At the r2SCAN on r2SCAN+rVV10 geometries level, a C atom (in C10H9Ru; bonded to H and 2 C, and to 2 Ru of the surface; one of 2 alike) of reacted RuCp2 (split into C10H9Ru (on Ru) and H (on Ru)) on clean Ru(0001) (coverage = 0.99/nm2) (remark: other products may be lower) shows a Bader charge on C in the ground state of -0.22 e, a Bader charge on core-ionised C, counting the hole's positive charge of -1.13 e and a ΔN_Bader of the adsorbate (core-hole state minus ground state, overestimates charge transfer) of 0.91. At the r2SCAN-D4//ωB97X-D3(BJ) level, gaseous B(vinyl)2 (name: divinylboron) (remark: not checked against measurements) shows a first vertical ionization energy of 6.60 eV, an ionization energy (adiabatic) of 6.59 eV, a vertical electron affinity of 0.17 eV, an EA_adiab of 0.60 eV and a negative-ion vertical detachment energy of 0.89 eV. According to r2SCAN+rVV10, the reaction Si-N + H2O → Si-OH + H-N of one molecule with one Si-N bond in amorphous hydrogenated silicon carbonitride (a-SiCN:H) containing 21 at.% hydrogen (Si46N32C26H28 model) (cleavage of one typical 1.79 Å bond between the attacked Si (bonded to 3 N, 1 C) and N (bonded to 3 Si, at 116° and 120° to the cleaved bond)) (remark: this method missed its lab check on reaction energies; the glass is a bond-switching model; this glass's gap and easiest reactions may be those of defects; the attacked bond doesn't fully break) has a reaction Gibbs energy at 25 °C and 1 bar partial pressure of each gas of 1.05 eV, a reaction Gibbs energy at 400 °C and 1 bar partial pressure of each gas of 1.71 eV and a reaction Gibbs energy at 900 °C and 1 bar partial pressure of each gas of 2.55 eV. At the DFT-HSE06 level, the complex formed by a fluorine interstitial and a fluorine interstitial in IGZO (P2/m, no. 10) (Ga and Zn ordered in rows, charge -1, spin 1/2, about Cs symmetry, nucleus: O with 2 Ga at 1.91 Å and 1 Zn at 2.24 Å, part of the defect and with the most spin) (remark: this charge is never the stable one) shows an isotropic part of the ¹⁷O hyperfine tensor of -43.5 MHz, a ¹⁷O anisotropic hfi parameter (A∥ − a)/2 of -122 MHz, a quadrupolar coupling constant χ of oxygen-17 of -13.9 MHz, an EFG asymmetry parameter η of 0.38, a Voronoi atomic spin population ρ of 0.801 electrons and a s contribution to the site's PAW-sphere spin magnetisation of 0.011 electrons. At the r2SCAN+rVV10//rev-vdW-DF2 level, SiCl3CH3 adsorbed on Si-terminated NiSi2(111) (remark: the same calculation in rev-vdW-DF2 missed its lab check) shows an adsorption energy (negative values indicate binding) of -0.43 eV and an energy of formation from CH4(g), SiH4(g), HCl(g) and H2(g) of -2.92 eV. According to transition-state theory on optB88-vdW//r2SCAN+rVV10, bis(ethylcyclopentadienyl)ruthenium adsorbed on a full inhibitor layer of butyltrihydroxysilane (bound by Si(nBu)(OH)3 + H* → SiC4H11O2* + H2O; 2.8 per nm²), less one molecule per cell, on amorphous SiO2 with 4.1 OH per nm² (1.45 nm² cell) (remark: not checked against measurements; one patch of a glass that a learned potential made; the slab has a lower form; with estimated vibrations) has an activation energy for molecular desorption from the Arrhenius equation at 250 °C of 1.27 eV, a lg(k_des/s⁻¹), molecular desorption, T = 150 °C of 3.1, a lg(k_des/s⁻¹), molecular desorption, T = 250 °C of 6.0 and a lg(k_des/s⁻¹), molecular desorption, T = 350 °C of 8.0. According to ωB97M-V//r2SCAN+rVV10, the reaction C6H11O* + H2 → C6H12O + H* at a full inhibitor layer of 3-hexyne (bound by hexyne + H* → C6H11*; 2.5 per nm²) on a-HfO2 with a surface OH coverage of 6.7 per nm² (cell footprint 1.19 nm²) (remark: r2SCAN+rVV10 missed its lab check on layers' densities and losses; a lower path may exist; one patch of a glass that a learned potential made; the reference surface relaxed to a lower form) has an apparent barrier (transition state vs. separated reactants) of 1.72 eV. According to r2SCAN+rVV10, wurtzite AlN with In on 16.7% of the cation sites ((0001) film at +1% biaxial strain, one quasi-random Al40In8N48 cell, lowest unconstrained path found for polarization reversal in 48 formula units) (remark: not checked against measurements) has a ΔEsw (switching barrier) of 92.3 meV per formula unit. According to CCSD(T)//ωB97X-D3(BJ), the gas-phase dissociative electron attachment e⁻ + AlH2(OiPr) → AlH2⁻ + OiPr (remark: not checked against measurements) has a thermochemical reaction threshold ΔE(0 K) of 3.98 eV. At the r2SCAN+rVV10 level, a Si atom (bonded to 2 H) of gaseous silylene (SiH2) (isolated molecule) shows a r(Si-H) of 1.52 angstrom. At the PBEsol on r2SCAN+rVV10 geometries level, Nb-substituted SrHfO3 perovskite (2 Nb replacing Hf, 1 Sr vacancy, 8-f.u. cell) (zero-stress geometry in P1, lowest-energy atomic arrangement found, axes chosen so that apc ≤ bpc ≤ cpc) (remark: not checked against measurements) shows a mean Born effective charge Z*aa of Nb of 7.26 e, a site-averaged b-axis Born effective charge of niobium of 7.18 e, an average c-axis Born charge of niobium of 7.22 e, a mean Born effective charge Z*aa of O of -2.84 e, a site-averaged b-axis Born effective charge of oxygen of -2.83 e and an average c-axis Born charge of oxygen of -2.87 e. According to PBEsol (partly with r2SCAN force constants) + Boltzmann transport (3- and 4-phonon and isotope scattering), bixbyite indium(III) oxide (remark: not checked against measurements) has a lattice contribution to the thermal conductivity at 200 K of 22.3 W/mK, a lattice contribution to the thermal conductivity at room temperature of 12.8 W/mK, a lattice contribution to the thermal conductivity at 400 K of 9.20 W/mK and a lattice contribution to the thermal conductivity at 600 K of 6.07 W/mK. When it is measured, the thermal conductivity is 10 W/(m K) (300 K). According to DD-PBE0 on HSE06 geometries, a magnesium-on-aluminum substitution in aluminum nitride (charge 0, spin 1/2, about C3v symmetry, nucleus: N with 3 Al at 1.91 Å and 1 Mg at 2.25 Å, with the most spin) has an isotropic ¹⁴N hfcc of 16.2 MHz, a dipolar hyperfine coupling T of ¹⁴N (A∥ = A_iso + 2T) of 31.2 MHz, a ¹⁴N quadrupole coupling constant e²qQ/h of 5.18 MHz and a Voronoi atomic spin population ρ of 0.658 electrons. At the HISS level, a Si dangling bond (backed by three N) near the interface of SiO2 on Si3N4 (in the amorphous Si3N4, 6.8 Å away from interface 1) (remark: one site in one model; a nearby site is lower; a lower state of another sort isn't counted; the same calculation in HSE06 missed its lab check) shows an effective U for charge state 0 of -0.24 eV. According to DFT (LDA), AlN (wurtzite), Be content 25% and Sn content 25% of cation sites (fully relaxed, single Al24Be12Sn12N48 SQS, single domain) (remark: not checked against measurements) has a 33 component of the piezoelectric stress tensor e of 1.72 C/m², a 31 component of the piezoelectric stress tensor e of -0.66 C/m², a 15 component of the piezoelectric stress tensor e of -0.33 C/m² and an e31,f of -1.25 C/m². At the PBE0-D3(BJ)//ωB97X-D3(BJ) level, the electron-induced dipolar dissociation of gaseous Si2H5Cl into H⁻ and SiH3SiHCl⁺ (parent molecule: chlorodisilane) (remark: not checked against measurements) shows a thermochemical reaction threshold ΔE(0 K) of 10.45 eV. At the DFT-PBEsol level, AuCu3-type In3Y (Pm-3m, no. 221) (structure optimized with r2SCAN) shows a vF (Fermi-surface average) of 9.12 ×10⁵ m/s. At the DFT-r2SCAN level, the coherent (111) twin boundary in boron arsenide (F-43m, no. 216) (rotational twin) shows an excess volume per unit fault area, ΔV/A of 0.021 angstrom and a change in electron potential energy across the fault in the direction of the cation face of -0.027 eV. At the ωB97X-D3(BJ) level, gaseous SnMe3(dmae)⁺ (doublet, cation of: (2-dimethylaminoethoxo)trimethyltin) shows a tin–carbon distance (centre to ligand) of 2.118 angstrom, a Sn–O distance of 2.042 angstrom, a Sn–N distance of 4.844 angstrom, a min ∠C-Sn-C of 114 deg, a max. bond angle C-Sn-C of 116 deg and a θ_min(C–Sn–N) of 99 deg. At the r2SCAN on HSE06 geometries level, the complex formed by a hydrogen interstitial and a silicon-site vacancy in 4H-silicon carbide (P6_3mc, no. 186) (4H polytype, charge 0, spin 3/2, on the hexagonal site of Si, about C3v symmetry, nucleus: Si with 4 C at 1.85 to 1.89 Å, 1.85 Å from the atom with the most spin, mean of 3 alike) (remark: a state with opposed spins is lower; not HSE06's ground state) shows a Voronoi atomic spin population ρ of 0.005 electrons. According to ωB97M-V/C-PCM//B3LYP-D4, the aqueous-phase reaction of HF2⁻ with Si(OH)3-SiH3 (Si cluster model) that breaks the Si-Si bond (explicit solvation by 3 further H2O, 1 mol dm⁻³ etchant, by an associative mechanism) (remark: this method missed its lab check) has a relative Gibbs energy of the pre-reactive complex (25 °C, separated reactants as zero) of 6.7 kJ mol⁻¹, a ΔG_TS1 relative to the sum of the isolated reactants (Si–F bond making, T = 25 °C) of 48.9 kJ mol⁻¹, a free energy of the adduct intermediate relative to the isolated reactants at 25 °C of 22.0 kJ mol⁻¹, a ΔG‡ measured from the separated reactants at 25 °C (TS2: Si–Si scission and H transfer) of 38.7 kJ mol⁻¹ and a ΔGPC relative to isolated reactants (T = 25 °C) of -121.1 kJ mol⁻¹. According to r2SCAN+rVV10//rev-vdW-DF2, the reaction cyclo[CH(SiCl3)CHCHCHCH]* → (Cp)* + SiCl3* on Si-terminated hexagonal MoSi2(10-11) (remark: the same calculation in rev-vdW-DF2 missed its lab check) has an ETS − EIS, with the adsorbed reactant as initial state of 2.24 eV and a transition-state energy relative to the gas-phase reactant of 0.68 eV. According to rev-vdW-DF2, the reaction IrF6* + H* → IrF5* + HF* on Ir(111) (remark: this method puts whole depositions too far uphill) has a reaction energy with each species adsorbed separately of -0.64 eV. According to r2SCAN+rVV10, AlN (wurtzite), Be content 8.33% and Zr content 8.33% of cation sites (zero external stress, random alloy modelled by one Al40Be4Zr4N48 SQS) has a κ⊥ (static, perpendicular to c, fixed strain) of 9.03 and a static k value along c at fixed strain of 13.16.